Calculated properties

When ordered LiI0.25Cl0.25Br0.5 (space group I-4, No. 82) is calculated with HISS, the average volume per atom is 25.4 Å3/atom.
We ran hybrid DFT (HSE06) on GaIn2Te2Se (space group P-3m1, No. 164) and found that its K0 is 49 GPa.
We ran rVV10 on HfSeTe (space group P3m1, No. 156) (at 4.5 GPa) and found that its lowest q = 0 optical phonon frequency ν_opt (minus sign if imaginary) is 93.71 cm⁻¹.
When ZnCuTiMg (space group F-43m, No. 216) is calculated with SevenNet-l3i5 (machine-learned potential) (remark: without LO-TO splitting), the maximum zone-center phonon frequency (no LO-TO splitting) is 265 cm⁻¹.
When Sn2Cu2Ca (space group C2/m, No. 12) is calculated with DFT (PBEsol), the average volume per atom is 20.7 Å3/atom.
We ran hybrid DFT (HSE06) on SnAuZr6 (space group Pm-3, No. 200) and found that its heat of formation is -0.39 eV atom⁻¹.
When L10 MnPd (space group P4/mmm) is calculated with v2-sregTM, the net magnetic moment μ is 0.00 Bohr magnetons per atom.
We ran DFT (PBEsol) on WNbRuNi (space group Pmmm) and found that its K0 is 268 GPa.